Simulation summary

| Compound | System | Functional | no-phonon line energy for hole trapping by the defect in charge state -1 [eV] | Franck–Condon relaxation energy on hole trapping by the -1 charge state [eV] | Average phonon energy for hole capture in charge state -1 [meV] | Lower bound on the Huang–Rhys factor S for hole capture in charge state -1 | Classical energy barrier for hole capture by multiphonon emission at charge -1 [eV] | PL band maximum ħω_max for radiative capture of a VBM hole in charge state -1 [eV] |
|---|---|---|---|---|---|---|---|---|
| alpha-YSF | point defect F_i | r²SCAN with HSE06 band edges | 1.60 | 0.81 | 23 | 35.8 | 0.19 | 0.79 |